DFT results

corundum (Al$_2$O$_3$), aluminum-site magnesium paired with aluminum-site germanium, ground-state structure at each charge state q
functional: r2SCAN
remark: not checked against measurements
minimum principal component of the elastic dipole tensor for q = 0 (positive = expansive): 7.4 eV
intermediate eigenvalue of the elastic dipole tensor in charge state 0 (positive for lattice expansion): 9.0 eV
P$_1$ in the 0 charge state (elastic dipole principal values ordered P$_1$ ≥ P$_2$ ≥ P$_3$, positive for dilatation of the crystal): 9.0 eV

w-AlN, aluminum-site titanium paired with aluminum-site beryllium, ground-state structure at each charge state q
functional: r2SCAN
remark: not checked against measurements
minimum principal component of the elastic dipole tensor for q = 0 (positive = expansive): -4.1 eV
intermediate eigenvalue of the elastic dipole tensor in charge state 0 (positive for lattice expansion): -1.6 eV
P$_1$ in the 0 charge state (elastic dipole principal values ordered P$_1$ ≥ P$_2$ ≥ P$_3$, positive for dilatation of the crystal): -0.9 eV

β-Ga2O3 (space group C2/m), Fe on Ga's site next to interstitial Li, in its lowest form at each charge
functional: r2SCAN
remark: the supercell may bias an open shell's anisotropy; not checked against measurements
minimum principal component of the elastic dipole tensor for q = 0 (positive = expansive): 4.9 eV
intermediate eigenvalue of the elastic dipole tensor in charge state 0 (positive for lattice expansion): 10.4 eV
P$_1$ in the 0 charge state (elastic dipole principal values ordered P$_1$ ≥ P$_2$ ≥ P$_3$, positive for dilatation of the crystal): 15.1 eV

hexagonal La$_2$O$_3$, lanthanum-site zirconium paired with oxygen-site nitrogen, ground-state structure at each charge state q
functional: DD-r²SCAN
remark: the supercell may bias an open shell's anisotropy; not checked against measurements
lowest principal value of the elastic dipole tensor for q = +3, E$_F$ = E$_{VBM}$ (positive = expansive): 0.0 eV
middle principal elastic dipole moment at charge +3, Fermi level at VBM (sign convention: positive expands the crystal): 2.3 eV
largest principal value of the elastic dipole tensor in charge state +3 with the Fermi level at the VBM (positive for lattice expansion): 4.3 eV